First-principles data

Ni(Me-amd)2 adsorbed on Ni/Si-terminated NiSi(111) precovered with 5.2 Cl per nm², 1.54 nm² cell, Me-amd: N,N'-dimethylacetamidinate | rev-vdW-DF2 (remark: the layer rearranges into a higher form than its reference, and a lower one may exist; the search may have missed a lower arrangement of the layer) | net charge of the adsorbed species by Bader analysis: -1.29 e | work function shift upon adsorption: -1.49 eV | upper end of the adsorbate's harmonic vibrational spectrum: 3079 1/cm